Calculated properties

Q: What does B2GP-PLYP-D3(BJ)//ωB97X-D3(BJ) give for the gas-phase dissociative ionization e⁻ + TaF(OH) → Ta(OH)⁺ + F + 2 e⁻ (remark: not checked against measurements; a ground state's spin is unsure)?
A: The thermochemical threshold at 0 K is 13.53 eV.

Task: estimate the B2GP-PLYP-D3(BJ)//ωB97X-D3(BJ) result for the gas-phase dissociative electron attachment e⁻ + SO(OH)2 → SO2(OH)⁻ + H (parent molecule: sulfurous acid) (remark: not checked against measurements).
Answer: thermochemical threshold at 0 K 0.40 eV

Task: estimate the r2SCAN-D4//ωB97X-D3(BJ) result for the gas-phase dissociative electron attachment e⁻ + Si(allyl)F3 → Si(allyl)F2⁻ (rearranged) + F (remark: not checked against measurements).
Answer: thermochemical threshold at 0 K 5.16 eV

Task: estimate the ωB97M-V//ωB97X-D3(BJ) result for the reaction SiH2(CH=CH2)(g) + e⁻ → SiH2⁻(g) + C2H3(g) (remark: not checked against measurements).
Answer: thermochemical threshold at 0 K 2.11 eV